First-principles data

Formula; Space group; System; Theory; Remark; Result
BaIn2Ge6As2; P63/mmc; -; DFT-r2SCAN; -; net magnetic moment μ 0.00 Bohr magnetons per atom
TiWO5; P2_12_12_1, orthorhombic; -; r²SCAN+rVV10; -; average volume per atom 11.2 Å³/atom
CsSmSe2; R-3m, rhombohedral; -; r²SCAN+rVV10; -; heat of formation -2.04 eV/atom
Sr4CoFeN4; P21/m; -; DFT-r2SCAN; the magnetic order is undecided; "largest atom-resolved magnetic moment 1.82 μB; magnetization 0.00 T; absolute DOS spin polarization at EF 0.00 %"
CaMgFeTe3; Cc, monoclinic; -; DFT-r2SCAN; -; average volume per atom 34.9 Å³/atom
La5Al12; C2/m; -; DFT-r2SCAN; -; K0 62 GPa
Fe4Pt5; I4/mmm, tetragonal; -; DFT-r2SCAN; -; calculated energy gap 0.00 eV
BaLaFeMoO6; P21/m; transition: Néel; r²SCAN+U fit to orders, Monte Carlo; -; Néel point from a spin-model fit to magnetic orders 280 K